Calculated properties

monoclinic HfO₂ (#14), nearest-neighbor Hᵢ–La_Hf pair, charge -2, C1 symmetry, local vibrational mode: the highest of 3 / r2SCAN meta-GGA / isotope shift of the harmonic wavenumber (D in place of the defect's H) -382.4 cm-1 / harmonic H/D wavenumber ratio (D in place of the defect's H) 1.390
hexagonal GaN, Li_Ga, charge -2, C3v symmetry, local vibrational mode: the 5th highest of 7, mostly of atoms other than the defect's Li, in a phonon gap / r2SCAN meta-GGA (remark: its lab check passed, but had no case like this) / isotope shift of the harmonic wavenumber (⁶Li in place of ⁷Li at the defect's Li) 0.5 cm-1 / isotope shift of the harmonic wavenumber (¹⁵N in place of ¹⁴N at an N 2.03 Å from the defect's Li) -7.5 cm-1
zincblende GaAs, nearest-neighbor N_As–Be_Ga pair, charge -1, C3v symmetry, local vibrational mode: the highest of 4, shared by the defect's N and Be / r2SCAN meta-GGA / isotope shift of the harmonic wavenumber (¹⁵N in place of ¹⁴N at the defect's N) -10.1 cm-1
3C-SiC, nearest-neighbor V_Si–C_Si pair, 3C polytype, charge -1, Cs symmetry, local vibrational mode: the 3rd highest of 3, mostly of atoms other than the defect's C, in a phonon gap / r2SCAN meta-GGA (remark: its lab check passed, but had no case like this) / isotope shift of the harmonic wavenumber (¹³C in place of ¹²C at the defect's C) -1.7 cm-1
zinc-blende InP (F-43m), Be on In's site next to Mg on In's site, charge 0, Cs symmetry, local vibrational mode: the 10th highest of 11 found about its light atoms, in a phonon gap / r2SCAN meta-GGA (remark: its lab check passed, but had no case like this; the defect has a further local mode, which wasn't calculated; further local modes may be missing) / isotope shift of the harmonic wavenumber (²⁶Mg in place of ²⁴Mg at the defect's Mg) -2.2 cm-1